Simulation summary

r²SCAN run on RbReO3Cl in P21/m finished: net moment = 0.14 μB/atom
BEEF-vdW run on CO in Pnma, no. 62 finished: volume = 22.7 Å³/atom
PET-OMAD-S (machine-learned potential) run on Hf3ZrSb2As2 in P-3m1, -1.5% biaxial strain in the (10-10) plane finished: energy relative to the unstrained cell = 4.869 meV/atom, mean in-plane stress, positive in tension = -2.455 GPa
r²SCAN run on NiO2 in Fm-3m, no. 225 (remark: doubtful: it includes the strain energy of another functional's geometry) finished: energy relative to the P-3m1 structure = 590.9 meV/atom
N12 run on Pt7Cr in I4/mmm, no. 139, -3% uniaxial strain along [001] (remark: doubtful) finished: net moment = 0.31 μB/atom
rMS-RPBEl run on BeTe in P42/mnm, no. 136 (remark: doubtful: it includes the strain energy of another functional's geometry) finished: energy of formation = -0.36 eV/atom
rVV10 run on FeMn2Nb in P4/mmm, no. 123 (remark: without LO-TO splitting) finished: top optical phonon = 254 cm-1
PET-OMAD-S (machine-learned potential) run on Al2Zn5Ca2 in P4/mmm, no. 123 finished: lowest optical phonon at the zone centre (negative if imaginary) = -50.53 cm⁻¹